formula  symmetry  theory  result
Ni5Sr2Si4  C2/m, #12  r²SCAN  mean net atomic charge of Sr from Bader analysis 1.38 e; mean net atomic charge of Ni from Bader analysis -0.56 e; mean net atomic charge of Si from Bader analysis 0.01 e
Tl2ZnMg3Y2Gd  Amm2, #38  r²SCAN  mean net atomic charge of Gd from Bader analysis 1.36 e; mean net atomic charge of Y from Bader analysis 1.54 e; mean net atomic charge of Mg from Bader analysis 1.30 e; mean net atomic charge of Zn from Bader analysis -3.07 e; mean net atomic charge of Tl from Bader analysis -2.64 e
Pt2NiRb2Se4  Fmmm, #69  r2SCAN+rVV10  mean net atomic charge of Rb from Bader analysis 0.81 e; mean net atomic charge of Ni from Bader analysis 0.37 e; mean net atomic charge of Pt from Bader analysis -0.11 e; mean net atomic charge of Se from Bader analysis -0.44 e
CeOI  P4/nmm, #129  r2SCAN+rVV10  mean net atomic charge of Ce from Bader analysis 2.03 e; mean net atomic charge of O from Bader analysis -1.33 e; mean net atomic charge of I from Bader analysis -0.69 e
ZrKF5  P-1, #2  r²SCAN  mean net atomic charge of K from Bader analysis 0.92 e; mean net atomic charge of Zr from Bader analysis 2.89 e; mean net atomic charge of F from Bader analysis -0.76 e
Cr2Mo6V3  C2/m, #12  r²SCAN  mean net atomic charge of V from Bader analysis 0.62 e; mean net atomic charge of Mo from Bader analysis -0.32 e; mean net atomic charge of Cr from Bader analysis 0.04 e
IrBaSi  P4/nmm, #129  r2SCAN+rVV10  mean net atomic charge of Ba from Bader analysis 0.99 e; mean net atomic charge of Ir from Bader analysis -1.53 e; mean net atomic charge of Si from Bader analysis 0.54 e
Gd3ZnAlS7  P63  r²SCAN  mean net atomic charge of Gd from Bader analysis 1.98 e; mean net atomic charge of Zn from Bader analysis 0.82 e; mean net atomic charge of Al from Bader analysis 2.35 e; mean net atomic charge of S from Bader analysis -1.30 e